{"formula": "Cs4Na4Po3Te", "sg": "I4mm", "xc": "GGA-PBEsol", "v_L (polycrystal) [km/s]": 2.297, "speed of sound (shear waves, polycrystal) [km/s]": 1.238, "Debye temperature derived from elastic moduli [K]": 119.3}